We ran r²SCANh on MgBeB4C4 [Cm] and found that its V/N is 9 Å^3/atom.
We ran r²SCAN+U on Cr2NbO6 [P63/mcm] and found that its ΔEf is -2.2 eV atom⁻¹.
When MgCoCuZn2As3 [P1] is calculated with r²SCAN+rVV10, the ΔEf is -0.2 eV atom⁻¹.
We ran r²SCAN+rVV10 on NaSrCd2GeBi [P21/m] and found that its ΔEf is -0.4 eV atom⁻¹.
We ran r²SCAN+rVV10 on MgSiAs2 [Pna21] and found that its ΔEf is -0.4 eV atom⁻¹.
When Al2IrO6 [P42/mnm] is calculated with DFT-r2SCAN, the shear modulus of elasticity is 129 GPa and the Young modulus is 329 GPa.
When CrGe3 [Cmmm] is calculated with DFT-r2SCAN, the theoretical density is 5.49 g cm⁻³, the E_hull (compound itself excluded from the hull) is 87 meV atom⁻¹, the cohesive energy of the solid is 3.70 eV atom⁻¹ and the N(EF) is 0.17 per eV per atom.
We ran r²SCAN+rVV10 on Sc2WTe5 [P-1] and found that its ΔEf is -0.9 eV atom⁻¹.
We ran DFT-r2SCAN on PdGa2O3 [P21] and found that its V/N is 11 Å^3/atom.
When Be3P4 [C2221] is calculated with r²SCAN+rVV10, the theoretical density is 2.31 g cm⁻³ and the cohesive energy of the solid is 4.01 eV atom⁻¹.
We ran DFT-HSE06 on ZrF2 [P63/mmc] and found that its computed smallest valence-to-conduction band separation at the same k-point is 2.99 eV and its computed band gap in the presence of spin-orbit coupling is 2.36 eV.
When CaCuSF [P4/nmm] is calculated with DFT-r2SCAN, the theoretical density is 4.28 g cm⁻³, the E_hull (compound itself excluded from the hull) is 3 meV atom⁻¹ and the cohesive energy of the solid is 4.74 eV atom⁻¹.
When Sc3TiO2N2 [P4/mmm] is calculated with DFT-r2SCAN, the maximum local magnetic moment is 0.60 μ_B, the μ_0M_s is 0.00 T, the absolute DOS spin polarization at EF is 0.00 % and the E(lowest non-FM order) − E(FM) is -34.3 meV per magnetic atom.
We ran DFT-r2SCAN on skutterudite FeAs3 and found that its ΔEf is -0.1 eV atom⁻¹.
When Tl2Ti4O9 [C2/m] is calculated with r²SCAN+rVV10, the ΔEf is -2.9 eV atom⁻¹.
When Zn3Ge3N4 [P-3m1] is calculated with DFT-r2SCAN, the ΔEf is 0.1 eV atom⁻¹.
We ran r²SCAN+rVV10 on CdBr2Cl3 [P1] (nonmagnetic calculation) and found that its V/N is 28 Å^3/atom.
When AcMnN2 [Pmmn] is calculated with DFT-r2SCAN, the maximum local magnetic moment is 3.08 μ_B, the μ_0M_s is 0.00 T, the absolute DOS spin polarization at EF is 0.00 % and the E(lowest non-FM order) − E(FM) is -68 meV per magnetic atom.
When BiHg3SeS3Br [P213] is calculated with r²SCAN+rVV10, the ΔEf is -0.2 eV atom⁻¹.
When Ra2Ba3Pb2Te4 [R-3m] is calculated with optB86b-vdW, the ΔEf is -1.4 eV atom⁻¹.
When MgFeVO4 [Imma] is calculated with DFT-HSE06, the computed smallest valence-to-conduction band separation at the same k-point is 1.52 eV, the theoretical density is 4.38 g cm⁻³ and the E_hull (compound itself excluded from the hull) is 81 meV atom⁻¹.
When Si3O6Br [C2/m] is calculated with DD-RSH-CAM with spin-orbit coupling, the offset of the lowest direct gap above the band gap calculated with DD-RSH-CAM is 0.00 eV.
We ran DFT-r2SCAN on V2GaSn [Fm-3m] and found that its computed band gap is 0.0 eV.
When Co4RhGa8 [P4/mmm] is calculated with DFT-r2SCAN, the theoretical density is 8.13 g cm⁻³, the E_hull (compound itself excluded from the hull) is 25 meV atom⁻¹, the cohesive energy of the solid is 3.89 eV atom⁻¹ and the N(EF) is 0.41 per eV per atom.
When Ca2FeGeO6 [P21/c] is calculated with DFT-r2SCAN, the ΔEf is -2.3 eV atom⁻¹.
When Co2PdAl4 [I4/mmm] is calculated with DFT-r2SCAN, the transport spin polarization for the optimal current direction is 21 %, the largest altermagnetic band splitting is 0.66 eV, the avg. altermagnetic splitting ΔE_avg is 0.119 eV and the energy by which the lowest altermagnetic ordering is favored over its best non-AM competitor is 4.9 meV per magnetic atom.
When MnO3 [Ama2] is calculated with DFT-r2SCAN, the net magnetization is 0.0 μB/atom.
When Bi6IrO12 [R-3] is calculated with DFT-r2SCAN, the theoretical density is 10.10 g cm⁻³, the E_hull (compound itself excluded from the hull) is 57 meV atom⁻¹ and the cohesive energy of the solid is 4.03 eV atom⁻¹.
We ran DFT-r2SCAN on hexagonal FeGe [P6/mmm] and found that its theoretical density is 7.27 g cm⁻³, its E_hull (compound itself excluded from the hull) is 58 meV atom⁻¹, its cohesive energy of the solid is 4.26 eV atom⁻¹ and its N(EF) is 0.64 per eV per atom.
We ran r²SCAN+rVV10 on Sc3Si4Bi3 [P21/m] and found that its theoretical density is 6.37 g cm⁻³, its E_hull (compound itself excluded from the hull) is 74 meV atom⁻¹, its cohesive energy of the solid is 4.42 eV atom⁻¹ and its N(EF) is 0.40 per eV per atom.
We ran r²SCAN+U on Ni2MoO6 [Pbcn] and found that its V/N is 10 Å^3/atom.
When HgAs2S4 [P1] is calculated with DFT-HSE06, the computed band gap is 1.6 eV.